Q: What does r²SCAN give for a nanosheet of HgSbSe2S?
A: The ionization potential is 6.04 eV.

Task: estimate the optB88-vdW result for a nanosheet of HfO2.
Answer: ionization potential 8.29 eV

Task: estimate the MS2 result for a sheet of As (remark: doubtful: it relaxed to a cell whose proportions differ from the given one's by over 8%).
Answer: ionization potential 4.78 eV

Q: What does RPBE+D3+SOC give for a sheet of GaTe?
A: The ionization potential is 5.03 eV.

Q: What does RPBE+D3 give for a nanosheet of As2S3?
A: The ionization potential is 5.52 eV.

Q: What does HSE06@PBE give for a nanosheet of InBr?
A: The ionization potential is 5.35 eV.

Q: What does LAK give for a nanosheet of BiAs5Se2Te7 (on the lattice of BiSb5Se2Te7) (remark: doubtful)?
A: The ionization potential is 5.39 eV.

Q: What does HSE give for a nanosheet of WS2 (+1% biaxial strain in its plane)?
A: The ionization potential is 6.25 eV.

Task: estimate the rSCAN result for a nanosheet of SnS2 (+1.5% biaxial strain in its plane).
Answer: ionization potential 7.30 eV

Task: estimate the AM05 result for a nanosheet of SnYSbS4 (remark: doubtful).
Answer: ionization potential 5.69 eV

Q: What does PBE+D4 give for a sheet of Al4TeSe2S (remark: doubtful)?
A: The ionization potential is 5.33 eV.

Q: What does GGA-PBE give for a nanosheet of InSbSe3 (on the lattice of BiSbSe3) (remark: doubtful)?
A: The ionization potential is 5.23 eV.

Task: estimate the GGA-PBEsol result for a nanosheet of InSe.
Answer: ionization potential 5.43 eV

Task: estimate the LDA result for a sheet of SnGeS2 (on the lattice of SnGeSe2).
Answer: ionization potential 5.54 eV

Task: estimate the GGA-PBE result for a nanosheet of InGe2SbS5 (remark: doubtful).
Answer: ionization potential 5.53 eV

Q: What does GGA-PBEsol give for a nanosheet of GeBiSbSe4 (-1.2% biaxial strain in its plane) (remark: doubtful)?
A: The ionization potential is 5.51 eV.

Task: estimate the GGA-PBEsol result for a nanosheet of ZrPtSSe3 (remark: doubtful).
Answer: ionization potential 5.39 eV

Q: What does GGA-PBEsol give for a nanosheet of GeBiSbTe4 (+1% biaxial strain in its plane) (remark: doubtful)?
A: The ionization potential is 5.21 eV.

Q: What does WC give for a nanosheet of MoSeTe (remark: doubtful)?
A: The ionization potential is 5.57 eV.

Task: estimate the GGA-PBE result for a nanosheet of WO2.
Answer: ionization potential 6.35 eV

Q: What does HSEsol give for a nanosheet of ScSnSbTe4 (remark: doubtful)?
A: The ionization potential is 4.72 eV.

Q: What does PBEsol+D3(BJ) give for a nanosheet of InBiSTe2 (remark: doubtful)?
A: The ionization potential is 5.38 eV.

Task: estimate the r²SCAN result for a nanosheet of GaCrS2I2 (remark: doubtful).
Answer: ionization potential 5.97 eV

Q: What does HSE06@PBE give for a nanosheet of Bi3Sb3SeS2Te6 (-0.8% biaxial strain in its plane) (remark: doubtful)?
A: The ionization potential is 4.91 eV.